Calculations on Br6MgTh [No. 162] with BEEF-vdW yield a calculated band gap of 3.4 eV.

Calculations on ordered CdSe0.5Te0.5 [No. 59] with WC yield a mean density of states in a window of roughly ±0.2 eV centred on EF of 0.103 states/eV per atom.

With PBEsol, we obtain for MnPdPt2O6 [Cmmm] (remark: not the ground state) a MnPt3O6–MnPd3O6 mixing energy (Cmmm endmembers as reference) of -20.06 meV atom⁻¹, an isotropic Poisson ratio (VRH) of 0.363, an isotropic aggregate VP of 5.578 km/s, a vt (polycrystal) of 2.588 km/s and an elastic-constant Debye temperature TD of 387.9 K.

Calculations on FeTe [No. 194] with r2SCAN (remark: doubtful) yield a lowest optical phonon frequency at Γ (imaginary shown as negative) of 65.76 cm^-1.

With HSE06, we obtain for Cd4HgMgSe5Te [No. 8] (remark: without LO-TO splitting) an ω_max(Γ) of 281 cm^-1.

With rVV10, we obtain for Hf3Te2 [No. 139] ((001) biaxial strain, ε = +1.5%) (remark: without LO-TO splitting) an ω_max(Γ) of 167 cm^-1.

With MACE-MPA-0 (machine-learned potential), we obtain for Nb2RuAl3 [P63/mmc] a compression modulus of 142 GPa.

With PBEsol, we obtain for CaCuZn2 [No. 160] an atomic volume of 19 Å3/atom.

Calculations on AcH6Rh [No. 166] ((0001) biaxial strain, ε = -2%) with r²SCAN+D3(BJ)-ATM+SOC yield a calculated band gap of 2.5 eV.

Calculations on CoRh3 [No. 221] with PBEsol (remark: without LO-TO splitting) yield an ω_max(Γ) of 222 cm^-1.

Calculations on HgSc2Se2Te2 [C2] (+1.5% biaxial strain in the (001) plane) with LDA yield an atomic volume of 31 Å3/atom.

Calculations on CuRh2W [No. 69] with r²SCAN+SOC yield a mean density of states in a window of roughly ±0.4 eV centred on EF of 0.448 states/eV per atom.